Calculated properties

formula, space group, theory, compression modulus [GPa], observed
Ba₂Sc₂B₄O₁₁, P2₁/c, r2SCAN, 103, -
GeSe2, P21/c, r2SCAN+D4, 15, -
tantalum vanadium oxide (TaVO₄), I4₁md, r2SCAN+rVV10, 237, -
Rh-Pd-Zn-In compound Rh₂Pd₆ZnIn₇, Fd3̄m, r2SCAN+rVV10, 152, -
Zr-Ir-Al compound Zr₂IrAl₃, R3̄m, r2SCAN, 155, -
nickel vanadium molybdenum oxide (Ni₂V₄MoO₁₅), C2/m, r2SCAN+U+rVV10, 82, -
nickel copper oxide (Ni₁₀Cu₈O), P3̄m1, r2SCAN, 175, -
pyrite-type NiAs₂, -, LDA, 144, -
Zn2SiO4, Pbca, r2SCAN, 121, -
NiBaP₂O₇, P1̄, r2SCAN+U, 63, -
gallium aluminum antimonide (GaAl₂Sb₃), Pmn2₁, r2SCAN+rVV10, 57, -
NiAs-type AlAs, P63/mmc, r2SCAN, 93, "bulk modulus = 73 GPa (NiAs type, high-pressure phase, extrapolated to zero pressure, EDXD)"